Crystal & Functional & Remark & Result \\
\hline
the reaction Ti(cyclo[CCHCHCHCH])* → Ti* + cyclo[CCHCHCHCH]* on Si-terminated C54-TiSi2(111) & harmonic transition-state theory on r2SCAN+rVV10//rev-vdW-DF2 & the same calculation in rev-vdW-DF2 missed its lab check on barriers & lg(k$_{fwd}$/s⁻¹) at 200 °C -11.5; lg(k$_{fwd}$/s⁻¹) at 300 °C -7.0; lg(k$_{fwd}$/s⁻¹) at 400 °C -3.9 \\
reaction (MeCp)* → cyclo[C(CH2)CHCHCHCH]* + H* on Rh(211) & harmonic transition-state theory on RPBE//rev-vdW-DF2 & - & lg(k$_{fwd}$/s⁻¹) at 200 °C 7.2; lg(k$_{fwd}$/s⁻¹) at 300 °C 8.1; lg(k$_{fwd}$/s⁻¹) at 400 °C 8.8; base-10 logarithm of the per-site reverse rate constant in s⁻¹ at 300 °C and unit coverages 7.2 \\
splitting of chemisorbed MoCl$_{4}$ into adsorbed MoCl$_{3}$ and a chlorine adatom on Si-terminated MoSi$_{2}$(112) with the tetragonal structure & harmonic transition-state theory on r2SCAN+rVV10//rev-vdW-DF2 & the same calculation in rev-vdW-DF2 missed its lab check on barriers; the barrier may be too low, as DFT didn't follow the whole path; it probably has a faster way to split & lg(k$_{fwd}$/s⁻¹) at 200 °C 12.5; lg(k$_{fwd}$/s⁻¹) at 300 °C 12.5; lg(k$_{fwd}$/s⁻¹) at 400 °C 12.6; base-10 logarithm of the per-site reverse rate constant in s⁻¹ at 300 °C and unit coverages -6.4; log10 of the reactive sticking coefficient at 300 °C 0.0 \\
surface reaction NbCl* + H* → Nb* + HCl* on the Si-terminated NbSi$_{2}$(10$\bar{1}$2) surface & harmonic transition-state theory on RPBE//rev-vdW-DF2 & - & 200 °C forward rate constant per site at unit coverages, log10(k/s⁻¹) -15.8; 300 °C forward rate constant per site at unit coverages, log10(k/s⁻¹) -10.8; 400 °C forward rate constant per site at unit coverages, log10(k/s⁻¹) -7.2 \\